Simulation summary

## vapor-phase conversion of RuOF4 and SiH2I2 into RuOF3I and SiH2FI by exchange of ligands
ωB97X-D3(BJ) results
Ru-F distance (reacting bond in the first reactant): 1.83 Å
Ru-F Mayer bond order (reacting bond in the first reactant): 0.83
Hirshfeld charge on the Ru in the first reactant: 1.00 e
Si-I distance (reacting bond in the second reactant): 2.41 Å
Si-I Mayer bond order (reacting bond in the second reactant): 1.18
Hirshfeld charge on the Si in the second reactant: 0.24 e

## the gas-phase insertion RuOF4 + SiF2 → RuO(SiF3)F3
ωB97X-D3(BJ) results
Ru-F distance (reacting bond in the first reactant): 1.83 Å
Ru-F Mayer bond order (reacting bond in the first reactant): 0.83
Hirshfeld charge on the Ru in the first reactant: 1.00 e